DFT results

We ran HSEsol+SOC on C4H10NO5Re [Pca21] (at 1 GPa) (remark: doubtful) and found that its electron effective mass m* is 7.88 m₀.
We ran SOGGA11 on Cd4HfO8Si [P2/m, #10] and found that its electron effective mass m* is 0.26 m₀.
We ran optB88-vdW on cadmium hexafluorozirconate [Cmme, #67] and found that its electron effective mass m* is 0.65 m₀.
We ran r²SCAN+D3(BJ) on C7Cl5N [Pc, #7] and found that its electron effective mass m* is 2.63 m₀.
We ran HSE06 hybrid DFT on SrAg2S2 (strontium silver sulfide) [I41/amd, #141] (-0.75% [100] uniaxial strain) and found that its electron effective mass m* is 0.28 m₀.
We ran GGA-PBEsol on Fr2PtH4 (francium platinum hydride) [I4/mmm, #139] and found that its electron effective mass m* is 0.51 m₀.
We ran r2SCAN meta-GGA on As4HgMgSi2 [Aem2, #39] and found that its electron effective mass m* is 0.12 m₀.
When KBaAs (potassium barium arsenide) [F-43m, #216] (lattice parameters set to KBaSb values) is calculated with HSE06 hybrid DFT, the electron effective mass m* is 0.22 m₀.
When Mg3Pb2S4Se2Zn [P1, #1] is calculated with GGA-PBEsol, the electron effective mass m* is 0.59 m₀.
When PbHg2ZnTe4 [R3m] is calculated with mBEEF (remark: doubtful: the gap is so narrow that the bands may be inverted), the electron effective mass m* is 0.08 m₀.
We ran r2SCAN meta-GGA on SrCaCu4O4 (strontium calcium copper oxide) [I-4m2, #119] (under +2.25% shear between [100] and [001]) (remark: doubtful: the cells may differ in a second way, such as a distortion that only some of them made, so their differences needn't come from the stated change) and found that its electron effective mass m* is 0.34 m₀.
We ran optPBE-vdW on LaAuSe2 (lanthanum gold selenide) [Pc, #7] and found that its electron effective mass m* is 0.76 m₀.
We ran SCAN+rVV10 on C3H12AlN [R3m, #160] (under 3 GPa) (remark: doubtful) and found that its electron effective mass m* is 1.77 m₀.
We ran rSCAN on C6CoCs2KN6 [Fm-3m, #225] (remark: doubtful) and found that its electron effective mass m* is 5.58 m₀.
We ran GGA-PBEsol on KNa2YCl6 (potassium sodium yttrium chloride) [R3, #146] (remark: doubtful) and found that its electron effective mass m* is 4.88 m₀.
When PbS3Se2Zn4 [R3m, #160] is calculated with r2SCAN meta-GGA, the electron effective mass m* is 1.07 m₀.
When As2BrClSr4 [Imma, #74] is calculated with GGA-PBEsol, the electron effective mass m* is 0.32 m₀.
We ran AM05 on BaMg2O3 (barium magnesium oxide) [Immm, #71] and found that its electron effective mass m* is 0.55 m₀.
We ran GGA-PBEsol on AsCsO4Rb2 [I-42m, #121] and found that its electron effective mass m* is 0.41 m₀.
We ran HSE06+D3 on C5H10N2O7P2 [P-1, #2] (under 2 GPa) (remark: doubtful) and found that its electron effective mass m* is 8.87 m₀.
We ran HSE06 hybrid DFT on chalcopyrite silver gallium sulfide (ε_biax = +1.6% in the (100) plane, all other strains zero) and found that its electron effective mass m* is 0.19 m₀.
We ran r²SCAN+D4 on zinc aluminum selenide [R-3m, #166] and found that its electron effective mass m* is 0.38 m₀.
We ran r2SCAN meta-GGA on Ba2CuInO3S [P4/nmm, #129] and found that its electron effective mass m* is 0.28 m₀.
We ran GLLB-SC on potassium hexafluorophosphate [R-3, #148] (under +3.6% shear between [0001] and [11-20]) and found that its electron effective mass m* is 0.77 m₀.